an extra C atom in amorphous Ta75Si25, mean over cells, without zero-point energy by PBEsol on rescaled r2SCAN geometries (remark: not checked against measurements; the glass itself settled at a site, which makes this unsure; a most stable site has a host atom moved to another place, and a lower one may have been missed; for H in metallic glasses such barriers are mostly above the measured ones; a learned potential made the glass) -> diffusion energy barrier 2.58 eV
an extra F atom in amorphous Ir45Ta55, in one cell, at the highest saddle of the easiest endless path, with nearby atoms Ta 2.06, Ta 2.07, Ta 2.10, Ta 2.43 Å away, without zero-point energy by PBEsol on rescaled r2SCAN geometries (remark: not checked against measurements; a site's energy may be too low, if the glass itself settled; a most stable site has a host atom moved to another place, and a lower one may have been missed; the search's rougher settings may have chosen the wrong site or path; an unconverged hop may be higher; for H in metallic glasses such barriers are mostly above the measured ones; a learned potential made the glass) -> diffusion energy barrier 2.37 eV
one chlorine atom introduced into the amorphous W2C structure, in one cell, at the highest saddle of the easiest endless path, with nearby atoms W 2.26, W 2.32, W 2.36, W 2.43, C 2.58 Å away, without zero-point energy by RPBE on rescaled r2SCAN geometries (remark: not checked against measurements; the glass itself settled at a saddle, which makes this unsure; a most stable site has a host atom moved to another place, and a lower one may have been missed; for H in metallic glasses such barriers are mostly above the measured ones; a learned potential made the glass) -> diffusion energy barrier 3.93 eV
one hydrogen atom introduced into the amorphous W36Si14N50 structure, single model, transition state limiting the easiest long-range path, neighbours W (1.68 Å), N (1.89 Å), N (2.15 Å), ZPE not included by PBEsol on rescaled r2SCAN geometries (remark: not checked against measurements; a site's energy may be too low, if the glass itself settled; for H in metallic glasses such barriers are mostly above the measured ones; a learned potential made the glass) -> diffusion energy barrier 1.96 eV
one oxygen atom introduced into the amorphous Zr41Si11N48 structure, one supercell, highest-energy transition state of the easiest percolating path, with Zr atoms at 2.01, 2.04 and 2.14 Å, ZPE not included by RPBE on rescaled r2SCAN geometries (remark: not checked against measurements; the glass itself settled at a site, which makes this unsure; a most stable site has a host atom moved to another place, and a lower one may have been missed; for H in metallic glasses such barriers are mostly above the measured ones; a learned potential made the glass) -> diffusion energy barrier 2.69 eV
one boron atom introduced into the amorphous Ti35Al15N50 structure, in one cell, at the highest saddle of the easiest endless path, with nearby atoms N 1.43, N 1.44, Ti 2.23, Ti 2.33, Ti 2.53 Å away, without zero-point energy by PBEsol on rescaled r2SCAN geometries (remark: not checked against measurements; a site's energy may be too low, if the glass itself settled; a cell of the glass isn't fully settled; the settled glass's own saddles weren't calculated, which makes the barrier unsure; a most stable site has a host atom moved to another place, and a lower one may have been missed; for H in metallic glasses such barriers are mostly above the measured ones; a learned potential made the glass) -> diffusion energy barrier 2.34 eV
one nitrogen atom introduced into the amorphous W2C structure, in one cell, at the highest saddle of the easiest endless path, with nearby atoms W 2.04, W 2.05, W 2.07, W 2.32, W 2.37, W 2.56 Å away, without zero-point energy by DFT (r2SCAN) (remark: not checked against measurements; a most stable site has a host atom moved to another place, and a lower one may have been missed; for H in metallic glasses such barriers are mostly above the measured ones; a learned potential made the glass) -> diffusion energy barrier 3.05 eV
one boron atom introduced into the amorphous TiN structure, in one cell, at the highest saddle of the easiest endless path, with nearby atoms N 1.43, Ti 2.33, Ti 2.36, Ti 2.38, Ti 2.38, Ti 2.76, Ti 2.84 Å away, without zero-point energy by DFT (r2SCAN) (remark: not checked against measurements; the glass itself settled at a site, which makes this unsure; a most stable site has a host atom moved to another place, and a lower one may have been missed; an unconverged hop may be higher; for H in metallic glasses such barriers are mostly above the measured ones; a learned potential made the glass) -> diffusion energy barrier 2.32 eV
one chlorine atom introduced into the amorphous Ru37Ta37N26 structure, not ZPE-corrected, mean across cells by PBEsol on rescaled r2SCAN geometries (remark: not checked against measurements; a most stable site has a host atom moved to another place, and a lower one may have been missed; an unconverged hop may be higher; a site's energy may be too low, if the glass itself settled; leaves out a cell with no converged saddle; for H in metallic glasses such barriers are mostly above the measured ones; a learned potential made the glass) -> diffusion energy barrier 3.25 eV
one sulfur atom introduced into the amorphous Ti35Si22N43 structure, single supercell, highest transition state along the optimal percolating route, d(N) = 1.95 Å, d(Ti) = 2.35, 2.46, 2.48, 2.50, 2.93 Å, no ZPE by PBEsol on rescaled r2SCAN geometries (remark: not checked against measurements; the glass itself settled at a site, which makes this unsure; the glass itself settled at a saddle, which makes this unsure; a most stable site has a host atom moved to another place, and a lower one may have been missed; for H in metallic glasses such barriers are mostly above the measured ones; a learned potential made the glass) -> diffusion energy barrier 2.55 eV
one fluorine atom introduced into the amorphous W2N structure, in one cell, at the highest saddle of the easiest endless path, with nearby atoms W 2.07, N 2.24, N 2.27, N 2.35, W 2.49 Å away, without zero-point energy by RPBE on rescaled r2SCAN geometries (remark: not checked against measurements; a cell of the glass isn't fully settled; the settled glass's own saddles weren't calculated, which makes the barrier unsure; a most stable site has a host atom moved to another place, and a lower one may have been missed; for H in metallic glasses such barriers are mostly above the measured ones; a learned potential made the glass) -> diffusion energy barrier 3.13 eV
one carbon atom introduced into the amorphous WN structure, in one cell, at the highest saddle of the easiest endless path, with nearby atoms W 1.92, N 1.94, W 1.98, W 2.14 Å away, without zero-point energy by PBEsol on rescaled r2SCAN geometries (remark: not checked against measurements; a cell of the glass isn't fully settled; the settled glass's own saddles weren't calculated, which makes the barrier unsure; a most stable site has a host atom moved to another place, and a lower one may have been missed; for H in metallic glasses such barriers are mostly above the measured ones; a learned potential made the glass) -> diffusion energy barrier 3.22 eV
one fluorine atom introduced into the amorphous W4N structure, one supercell, highest-energy transition state of the easiest percolating path, with W atoms at 2.03, 2.05 and 2.38 Å, ZPE not included by RPBE on rescaled r2SCAN geometries (remark: not checked against measurements; the glass itself settled at a site, which makes this unsure; a most stable site has a host atom moved to another place, and a lower one may have been missed; for H in metallic glasses such barriers are mostly above the measured ones; a learned potential made the glass) -> diffusion energy barrier 2.14 eV